First-principles data

zinc-blende GaP (space group F-43m), Rh on Ga's site, net spin 2 μB at charge 0 and 3 μB at charge -1, in a metastable form at charge 0 by DFT-HSE06 (remark: such barriers missed their lab check, and real ones can be far lower) → non-radiative electron-capture barrier by Marcus theory, starting from charge state 0 1.79 eV, Marcus barrier height for hole trapping at the defect with charge -1 0.74 eV
amorphous gallium zinc oxide with an atomic Ga:Zn ratio of 5:1, Ga atom (bonded to 4 O at 1.78 to 1.90 Å), defect-free, quenched sample 5 by HSE06 on r2SCAN geometries (remark: such values missed their lab check; a learned potential made the glass) → ⁷¹Ga quadrupolar coupling constant C_Q -16.4 MHz
F-modified m-HfO$_2$(001) with 7.6 nm⁻² bridge-bonded F, after 2:1 F-for-O substitution of 5.7 O nm⁻², removal of one surface atom as HfF4(g), 1.05 nm² cell by HSE06//r2SCAN+rVV10 (remark: not checked against measurements; an upper bound; the starting surface has a lower form) → energy cost of removal at the easiest site found, with any ligands abstracted from the surface 2.14 eV
defect complex of Al_In and F near the interface of amorphous HfO$_2$ on amorphous In$_2$O$_3$, 6.7 Å into the amorphous In2O3 from interface 1 by DFT-r2SCAN (remark: one site in one model; shallow levels aren't counted; includes a wider rearrangement of the stack; a charge that is stable in HSE06 wasn't tried in r2SCAN) → most stable defect charge state with the Fermi energy at the amorphous In$_2$O$_3$ valence-band edge 1 e, q at E$_F$ = E$_{CBM}$ of amorphous In$_2$O$_3$ -1 e
the gas-phase reaction [Ba(OMe)2]2 → 2 Ba(OMe)2 by a collision-limit estimate on CCSD(T)//PBE0-D3(BJ) (remark: not checked against measurements) → log10 of an upper bound on the high-pressure rate constant in s⁻¹ at 200 °C -3.9, log10 of an upper bound on the high-pressure rate constant in s⁻¹ at 300 °C 0.2, log10 of an upper bound on the high-pressure rate constant in s⁻¹ at 400 °C 3.0
alpha-AlF₃, Bi incorporated on the Al sublattice by DFT-r2SCAN → minimum Bi–F interatomic distance in charge state -2 2.18 Å, Δr(Bi) from the lattice site, q = -2 0.83 Å
SiH2Cl2 adsorbed on Ge(111), with one H on each top Ge atom, coverage 0.80 per nm², intact by ωB97M-V//r2SCAN+rVV10 (remark: not checked against measurements) → E$_{ads}$ (negative for stable adsorption) -0.29 eV
wurtzite aluminum nitride, Zr$_{\mathrm{Al}}$–V$_{\mathrm{N}}$ center, charge -1, spin 1/2, about Cs symmetry, nucleus: N with 4 Al at 1.88 to 1.92 Å, 4.12 Å from the atom with the most spin, mean of 2 alike by DFT-HSE06 → N$_p$↑ − N$_p$↓ in the atom's PAW sphere 0.006 electrons
amorphous SiO2 of low density, reaction Si-O + NH3 → Si-NH2 + H-O of one molecule with one Si-O bond, at one 1.63 Å bond picked for a low transition state, with the attacked Si bonded to 4 O, and the leaving O to 2 Si at an angle of 125° to the bond by rev-vdW-DF2 on r2SCAN+rVV10 geometries (remark: not checked against measurements; the glass is a bond-switching model) → relative energy ΔE of the reactant complex (free gas + empty glass = 0) -0.82 eV
clean GaN(10$\bar{1}$0) slab, C atom (in CH3Ga; bonded to 3 H and Ga) of reacted GaMe3 (split into CH3Ga (on Ga and N) and 2 × CH3 (on Ga)), coverage 1.01 per nm² by r2SCAN+rVV10 (remark: other products may be lower) → d_C-H 1.09 Å, d_C-Ga 1.93 Å, height h above the top non-H atom of the adsorbate-free slab 3.2 Å
unsupported 6-cation-layer HfO$_2$ (001) slab cleaved from the monoclinic P21/c phase, 2×1 cell, bare, doped with 1 Be for Hf and 1 O vacancy per 53 Å² cell, dopants in the second cation layer by r2SCAN+rVV10 (remark: not checked against measurements; the k-mesh can miss a band edge) → ionization energy of the surface near the dopants 7.91 eV, ionization energy at the surface far from the dopants 7.42 eV, electron affinity (EA) at the face closest to the dopants 3.73 eV, depth of the conduction band minimum below the vacuum level of the far face 3.24 eV, calculated electronic band gap (counting any surface states) 4.2 eV
hydroxylated h-La$_2$O$_3$(0001) with 10.0 OH nm⁻², surface O atom (bonded to H and 2 La, and to Al of the adsorbate; 0.2 Å above the adsorbate-free surface's top heavy atom) beside the adsorbed product of the step O-AlMeCl* + H2O → O-AlCl(OH)* + CH4 (earlier: AlMe2Cl monomer binds at O-H and loses Me as CH4), coverage 0.83 per nm² by r2SCAN ΔSCF on r2SCAN+rVV10 geometries (remark: its lab check passed, but had no case like this; one of several forms of this termination; the surface is metastable, as it has a lower form; the substrate's O line converged slowly; the product may have lower forms) → ΔBE_initial(O 1s) vs. substrate peak 1.92 eV
Ru(0001)-(2×2) with 0.25 ML of O in hcp sites, F atom (in F5W; bonded to W; F-W 1.87 Å) of the adsorbed product of the step WF6 → WF5* + F*, coverage 0.99 per nm² by RPBE ΔSCF on r2SCAN+rVV10 geometries (remark: not checked against measurements; the product may have lower forms) → BE(F 1s) + Φ(adsorbate-free surface) − BE(F 1s, F bonded to W in WF$_6$ gas) -3.98 eV
InAl3P4 (space group P-43m), Zn on Al's site, an ordered alloy by r2SCAN with HSE06 band edges (remark: this method missed its lab check) → highest stable charge state 1 e, lower limit of the stable charge states -1 e
wurtzite zinc oxide (space group P6$_3$mc, No. 186), point defect Pd$_{\mathrm{Zn}}$, charge -1, spin 1/2, about Cs symmetry, nucleus: O with 3 Zn at 1.90 to 1.95 Å and 1 Pd at 2.11 Å, 2.11 Å from the atom with the most spin, mean of 2 alike by r2SCAN on HSE06 geometries (remark: in a test radical the isotropic part was over 25% off the all-electron value) → ¹⁷O hyperfine coupling (A$_{xx}$ + A$_{yy}$ + A$_{zz}$)/3 -12.2 MHz, anisotropic ¹⁷O hyperfine coupling constant b (A∥ = a + 2b) -10.4 MHz
grain-boundary diffusion of H in the fcc Cu Σ5 (001) twist boundary by DFT-r2SCAN (remark: this method missed its lab check) → Q along [310] (formation + migration) 0.26 eV, Q along [$\bar{1}$30] (formation + migration) 0.26 eV, activation energy in the easiest direction minus the bulk value -0.10 eV, activation energy of the triple product sδD_gb minus that of bulk diffusion (easiest direction) -0.29 eV
amorphous gallium zinc oxide with an atomic Ga:Zn ratio of 1:2, O atom (neighbours Ga at 1.85 Å (which has 4 O), Zn at 1.97 Å (3 O), Zn at 2.06 Å (3 O), Zn at 2.09 Å (5 O); 2.75 Å from the defect) at an O vacancy (charge 0; the missing O was bonded to 1 Ga and 2 Zn; nearest metals Ga at 1.5 Å, Zn at 1.6 Å, Zn at 2.0 Å, Ga at 3.1 Å and Zn at 3.6 Å) by r2SCAN with a full core hole (remark: such values missed their lab check; a learned potential made the glass) → O K-edge NEXAFS onset shift referenced to the same atom without the defect -0.52 eV, shift of the intensity-weighted mean energy of the O K-edge absorption vs. the same atom with the defect absent -0.01 eV
HF-mediated Si–N bond breaking with H$_3$O⁺ participation in the Si(NHSiH$_3$)(OH)$_2$-NHSiH$_3$ cluster model of SiN_x in aqueous media, 3 further explicit waters, etchant at 1 mol/L, its parts already together, associative path by r2SCAN-D4/SMD//B3LYP-D4 (remark: this method missed its lab check; no saddle was found, so a constrained structure stands in for it) → G$_{rel}$ of the 3rd TS (Si-N bond-breaking step, T = 25 °C, zero at isolated reactants) -14.3 kJ/mol
TS for inward diffusion of O at Ir(111), the most weakly bound atom of an adsorbed layer of 15.5 O atoms/nm² (9 per cell), with the others left on the surface, between its most stable site up to 2.15 Å deep and that 2.15 to 4.3 Å deep by rev-vdW-DF2 (remark: the saddle leads to a state with a displaced host atom) → O height above the topmost atoms of the clean surface -1.73 Å, nearest-neighbor O–Ir distance 1.85 Å, nearest-neighbor O–O distance between this atom and the rest of the layer 3.10 Å, Bader charge on O -0.85 e
reaction Rh(MeCp)(chd)* → Rh(chd)* + (MeCp)* on Rh(111) precovered with 1.3 (MeCp) per nm², 1.57 nm² cell, chd: 1,3-cyclohexadiene by harmonic transition-state theory on RPBE//rev-vdW-DF2 (remark: the saddle is mainly another motion than the bond's breaking; may be too fast, as any rise to the separated fragments isn't counted; the reactant is unbound in this method, so this means little) → log10 of the forward rate coefficient in s⁻¹ at 200 °C 1.4, log10 of the forward rate coefficient in s⁻¹ at 300 °C 3.2, log10 of the forward rate coefficient in s⁻¹ at 400 °C 4.4
clean adatom-bearing Si(111)-2×2, band of the scissor of BH2 bonded to Si (one mode per cell) at the reacting site after the step BH3(g) → BH2* + H* (at an adatom and the nearest rest atom (bare Si and bare Si)), 1.5 nm² cell by r2SCAN+rVV10 (remark: not checked against measurements; the product may have lower forms) → integrated IR absorption intensity per cell, polarised along the surface normal 5.3 km/mol
P63mc 4H-SiC with 2.78% Se occupancy of the Si sublattice (1.3×10²¹ cm⁻³), periodic array of neutral dopants, site beside 4 C (quasi-cubic), at the undoped r2SCAN lattice, site symmetry 3m by DFT-r2SCAN (remark: not checked against measurements; another form is close in energy, and other methods may prefer it) → fractional change in the c lattice constant if the supercell were relaxed 0.309 %, eigenstrain perpendicular to the c axis 0.461 %, fractional lattice constant change divided by dopant number density 3.05 Å3, calculated strain-induced band-gap shift (dopant lattice strain only) 0.009 eV
In-Ga-Zn oxide (amorphous, 3:2:1 metal atomic ratio), O atom (bonded to 2 In and 1 Ga; 3.01 Å from the defect) at an O vacancy with one H 3.5 Å away (charge -1; as H on metal; the missing O was bonded to 1 Ga and 3 Zn; the metals nearest to the vacant site are Zn at 1.5 Å, Ga at 1.7 Å, Zn at 2.0 Å, In at 3.3 Å and Ga at 3.5 Å) by DFT-r2SCAN (remark: such values missed their lab check; a learned potential made the glass; metals trap two of the electrons, and in HSE06 such forms are almost never as stable as charge +1) → oxygen-17 quadrupolar coupling C_Q 5.19 MHz, quadrupolar asymmetry parameter η$_Q$ 0.18
Ge(001) surface with a 2×1 surface unit cell and H termination, reaction GeH2(g) + H* → GeH3* (insertion in a surface bond) at a surface Sn atom next to Ge, 2.56 nm² cell by HSE06-D3(BJ)//r2SCAN+rVV10 (remark: not checked against measurements) → energy of adsorption before reaction, with negative values for bound states -1.13 eV, energy of reaction, from isolated reactants to product -2.52 eV